Computed values

PBEsol run on trigonal magnesium zinc mercury arsenide (Mg4ZnHgAs4) (space group P3m1), -1.5% uniaxial strain along [0001] finished: median energy of the optical transitions = 2.868 eV, energy relative to the unstrained cell = 1.338 meV/atom, uniaxial stress, positive in tension = -1.298 GPa
TASK run on orthorhombic Ge2 Pb1 Si5 (space group Pmm2) finished: median energy of the optical transitions = 4.160 eV
PBEsol run on monoclinic lanthanum aluminum titanium oxide (LaAlTiO5) (space group C2/c) finished: median energy of the optical transitions = 7.928 eV
PBEsol run on ilmenite-type ZnSnO3 (space group R-3), +0.75% shear strain between [11-20] and [0001] finished: median energy of the optical transitions = 7.972 eV, energy relative to the unstrained cell = 0.045 meV/atom, shear stress = 0.227 GPa